compound  system  theory  remark  result
hydroxylated α-Al2O3(0001) (15.3 bridging OH/nm²)  F atom (bonded to Zr; accepting an H bond from O; one of 3 alike) of intact adsorbed ZrF4, surface concentration Γ = 0.73 nm⁻²  PBEsol ΔSCF on r²SCAN+rVV10 geometries  its lab check passed, but had no case like this  core-level F 1s binding energy (from the vacuum level of the adsorbate-free surface, calibrated to one measured line) 688.36 eV
hydroxylated monoclinic HfO2(-111), with 2.3 terminal OH and 2.3 bridging OH per nm²  F atom (bonded to C; one of 3 alike) of intact adsorbed CF3COOH, coverage 0.76 per nm²  r²SCAN ΔSCF on r²SCAN+rVV10 geometries  its lab check passed, but had no case like this; at best metastable, as a reacted form is lower; a bond of the surface opens  core-level F 1s binding energy (from the vacuum level of the adsorbate-free surface, calibrated to one measured line) 692.68 eV
H–Si(100)(2×1) with one Si–H bond per dimer atom  F atom (bonded to Si of the surface; one of 2 alike) of reacted F2 (split into 2 × F (on Si)), surface concentration Γ = 0.85 nm⁻²  r²SCAN ΔSCF on r²SCAN+rVV10 geometries  other products may be lower  core-level F 1s binding energy (from the vacuum level of the adsorbate-free surface, calibrated to one measured line) 690.72 eV
trimethylsilylated α-cristobalite SiO2(101) (2.4 OSiMe3/nm², 2.4 OH/nm²)  F atom (bonded to Si of the surface) of reacted NF3 (split into CH3F2N (with CH3 from the slab, with no bond to the surface) and F (on Si)), surface concentration Γ = 0.61 nm⁻²  PBEsol ΔSCF on r²SCAN+rVV10 geometries  its lab check passed, but had no case like this; one of several forms of this termination; other products may be lower  core-level F 1s binding energy (from the vacuum level of the adsorbate-free surface, calibrated to one measured line) 690.93 eV
clean m-ZrO2(-111)  F atom (bonded to Zr of the surface) of reacted WF6 (split into F5W (on O and Zr) and F (on Zr)), surface concentration Γ = 0.75 nm⁻²  HSE06 ΔSCF on r²SCAN+rVV10 geometries  its lab check passed, but had no case like this; other products may be lower  core-level F 1s binding energy (from the vacuum level of the adsorbate-free surface, calibrated to one measured line) 688.42 eV
half-monolayer (2×1) phase of O in triply coordinated sites on Mo(110)  F atom (bonded to Mo, and to 2 Mo of the surface; one of 2 alike) of intact adsorbed MoF6, surface concentration Γ = 0.89 nm⁻²  r²SCAN ΔSCF on r²SCAN+rVV10 geometries  its lab check passed, but had no case like this; partly dissociated, with a bond stretched by over 18%; at best metastable, as a reacted form is lower; a bond of the surface opens  core-level F 1s binding energy (from the Fermi level, calibrated to one measured line) 684.61 eV